First-principles data

Compound  Symmetry  Method  Result
monoclinic Pu$_2$I$_5$  C2/c, No. 15  r²SCAN+U  density of states at the Fermi energy 1.15 per eV per atom
triclinic C$_{10}$H$_8$O$_4$N$_6$  P$\bar{1}$, No. 2  r²SCAN+rVV10  CBM effective mass 2.50 m0
orthorhombic SrLa$_5$Au$_6$  Cmmm, No. 65  DFT (r2SCAN)  per-atom electron population of the occupied La(5d) states 2.3; occupied La 5d band centre relative to E$_F$ -2.38 eV; per-atom electron population of the occupied La(4f) states 0.2; occupied La 4f band centre relative to E$_F$ -2.12 eV; per-atom electron population of the occupied Au(5d) states 9.6; occupied Au 5d band centre relative to E$_F$ -4.81 eV
rhombohedral ordered Mg$_{0.5}$Hg$_{0.5}$S  R3m, No. 160  r²SCAN shifted to the HSE06 gap  refractive index at 589 nm (E ⊥ c) 2.60; refractive index n$_c$ at 589 nm 2.62